{"formula": "Al-Ti compound Al₃Ti", "sg": "I4/mmm", "case": "missing Al atom (v_Al), D022 structure", "xc": "r²SCAN", "remark": "this method missed its lab check on diffusion in compounds", "E_f,eff (300 °C, stoichiometric composition) [eV]": 2.38}
{"formula": "IrSi", "sg": "Pnma", "case": "Ir vacancy", "xc": "r²SCAN", "remark": "this method missed its lab check on diffusion in compounds; the perfect crystal would probably distort at 0 K; the crystal distorts easily, so it may depend on the cell; may not be converged with the cell's size", "E_f,eff (300 °C, stoichiometric composition) [eV]": 1.90}
{"formula": "Si adatom on Ti₅Si₃(10-11) (Mn₅Si₃ prototype, Si/Ti termination)", "case": "ideal cut, lowest-energy termination", "xc": "GGA-PBEsol", "remark": "not checked against measurements; uses lower magnetic states in which it wasn't relaxed", "ΔEf^eff vs. stoichiometric bulk at 300 °C [eV]": 0.76}
{"formula": "the Zr adatom on Si/Zr-terminated CuAl2-type Zr2Si(101)", "case": "ideal cut, lowest-energy termination", "xc": "RPBE", "remark": "not checked against measurements; uses lower magnetic states in which it wasn't relaxed; this ideal face wouldn't be stable in equilibrium", "ΔEf^eff vs. stoichiometric bulk at 300 °C [eV]": 0.64}
{"formula": "Co adatom on Si-terminated fluorite CoSi2(311)", "case": "ideal cut, lowest-energy termination", "xc": "RPBE", "remark": "not checked against measurements; its lowest form is Si vacancy plus Si adatom plus Co adatom; this ideal face wouldn't be stable in equilibrium", "ΔEf^eff vs. stoichiometric bulk at 300 °C [eV]": 0.27}
{"formula": "Nb atom adsorbed on the Al-terminated (103) surface of D0_22 Al₃Nb", "case": "ideal cut, lowest-energy termination", "xc": "GGA-PBEsol", "remark": "not checked against measurements; its lowest form is Nb on Al's site plus Al adatom; uses lower magnetic states in which it wasn't relaxed; this ideal face wouldn't be stable in equilibrium", "ΔEf^eff vs. stoichiometric bulk at 300 °C [eV]": 1.38}
{"formula": "Ni-Al compound Ni₅Al₃", "sg": "Cmmm", "case": "V_Ni-V_Al divacancy, with the a axis shorter than b", "xc": "GGA-PBEsol", "remark": "the same calculation in r2SCAN missed its lab check on diffusion in compounds", "E_f,eff (300 °C, stoichiometric composition) [eV]": 2.50}
{"formula": "lanthanum adatom on the lanthanum-terminated (111) face of C15-phase Al₂La", "case": "ideal cut", "xc": "GGA-PBEsol", "remark": "not checked against measurements; another, rearranged cut of this plane is lower; this ideal face wouldn't be stable in equilibrium", "ΔEf^eff vs. stoichiometric bulk at 300 °C [eV]": 1.62}
{"formula": "the Si vacancy on Si-terminated W5Si3-type W5Si3(100)", "case": "ideal cut, lowest-energy termination", "xc": "GGA-PBEsol", "remark": "not checked against measurements", "ΔEf^eff vs. stoichiometric bulk at 300 °C [eV]": 0.56}
{"formula": "Au vacancy on Au-terminated fluorite AuAl2(100)", "case": "ideal cut, lowest-energy termination", "xc": "RPBE", "remark": "not checked against measurements; its lowest form is 2 × Au vacancy plus Au on Al's site plus Al adatom; this ideal face wouldn't be stable in equilibrium", "ΔEf^eff vs. stoichiometric bulk at 300 °C [eV]": 0.31}
{"formula": "Mo adatom on Al/Mo-terminated A15 Mo3Al(100)", "case": "ideal cut, lowest-energy termination", "xc": "r²SCAN", "remark": "not checked against measurements; may include the magnetism of the slab's underside; uses lower magnetic states in which it wasn't relaxed; this ideal face wouldn't be stable in equilibrium", "ΔEf^eff vs. stoichiometric bulk at 300 °C [eV]": 0.65}
{"formula": "Rh_ads on Si-terminated B20-RhSi(111)", "case": "ideal cut, lowest-energy termination", "xc": "GGA-PBEsol", "remark": "not checked against measurements; this ideal face wouldn't be stable in equilibrium", "ΔEf^eff vs. stoichiometric bulk at 300 °C [eV]": 0.07}
{"formula": "silicon vacancy on the silicon-terminated (110) face of LuSi in the CrB structure", "case": "ideal cut, lowest-energy termination", "xc": "GGA-PBEsol", "remark": "not checked against measurements; uses lower magnetic states in which it wasn't relaxed", "ΔEf^eff vs. stoichiometric bulk at 300 °C [eV]": 0.45}
{"formula": "nickel silicide Ni₃Si", "sg": "Pm-3m", "case": "Si self-interstitial (Siᵢ)", "xc": "RPBE", "remark": "not checked against measurements; its lowest form is Si on Ni's site plus Ni interstitial; uses lower magnetic states in which it wasn't relaxed", "E_f,eff (300 °C, stoichiometric composition) [eV]": 3.58, "complex binding energy for Si on Ni's site and Ni interstitial (isolated defects minus complex) [eV]": 0.51}
{"formula": "hafnium silicide HfSi", "sg": "Pnma", "case": "Hf self-interstitial (Hfᵢ)", "xc": "GGA-PBEsol", "remark": "not checked against measurements; its lowest form is Hf on Si's site plus Si interstitial", "E_f,eff (300 °C, stoichiometric composition) [eV]": 7.73, "complex binding energy for Hf on Si's site and Si interstitial (isolated defects minus complex) [eV]": 1.90}
{"formula": "Si adatom on the Si-terminated (10-12) surface of C40 NbSi₂", "case": "ideal cut, lowest-energy termination", "xc": "RPBE", "remark": "not checked against measurements; uses lower magnetic states in which it wasn't relaxed; this ideal face wouldn't be stable in equilibrium", "ΔEf^eff vs. stoichiometric bulk at 300 °C [eV]": -0.10}
{"formula": "the Si adatom on Si/Ti-terminated FeB-type TiSi(001)", "case": "ideal cut, lowest-energy termination", "xc": "GGA-PBEsol", "remark": "not checked against measurements; this ideal face wouldn't be stable in equilibrium", "ΔEf^eff vs. stoichiometric bulk at 300 °C [eV]": 0.01}
{"formula": "the Ca vacancy on Ca/Si-terminated CrB-type CaSi(001)", "case": "ideal cut", "xc": "r²SCAN", "remark": "not checked against measurements; its lowest form is Si vacancy plus Si on Ca's site; may not be converged with the cell's size; this ideal face wouldn't be stable in equilibrium; uses lower magnetic states in which it wasn't relaxed", "ΔEf^eff vs. stoichiometric bulk at 300 °C [eV]": 1.27}
{"formula": "vacancy left by removing one Al atom from the Al/Ru-terminated (110) surface of Os₂Al₃-type Ru₂Al₃", "case": "ideal cut", "xc": "r²SCAN", "remark": "not checked against measurements; its lowest form is Ru vacancy plus Ru on Al's site; this ideal face wouldn't be stable in equilibrium; uses lower magnetic states in which it wasn't relaxed", "ΔEf^eff vs. stoichiometric bulk at 300 °C [eV]": 1.82}
{"formula": "V vacancy on Al/V-terminated D022 Al3V(112)", "case": "ideal cut", "xc": "GGA-PBEsol", "remark": "not checked against measurements; uses lower magnetic states in which it wasn't relaxed; this ideal face wouldn't be stable in equilibrium", "ΔEf^eff vs. stoichiometric bulk at 300 °C [eV]": 0.10}
{"formula": "Ni vacancy on Al-terminated D513 Ni2Al3(10-10)", "case": "ideal cut, lowest-energy termination", "xc": "GGA-PBEsol", "remark": "not checked against measurements; its lowest form is Al vacancy plus Al on Ni's site", "ΔEf^eff vs. stoichiometric bulk at 300 °C [eV]": 0.21}
{"formula": "extra Al atom adsorbed on the terminating Al layer of CsCl-type OsAl(111)", "case": "ideal cut, lowest-energy termination", "xc": "r²SCAN", "remark": "not checked against measurements; this ideal face wouldn't be stable in equilibrium; uses lower magnetic states in which it wasn't relaxed", "ΔEf^eff vs. stoichiometric bulk at 300 °C [eV]": -1.03}
{"formula": "Al vacancy on Al-terminated D023 Al3Zr(103)", "case": "ideal cut, lowest-energy termination", "xc": "RPBE", "remark": "not checked against measurements; this ideal face wouldn't be stable in equilibrium", "ΔEf^eff vs. stoichiometric bulk at 300 °C [eV]": -0.21}
{"formula": "Cu adatom on Al-terminated D513 Cu2Al3(0001)", "case": "ideal cut", "xc": "GGA-PBEsol", "remark": "not checked against measurements; another, rearranged cut of this plane is lower; this ideal face wouldn't be stable in equilibrium", "ΔEf^eff vs. stoichiometric bulk at 300 °C [eV]": 0.16}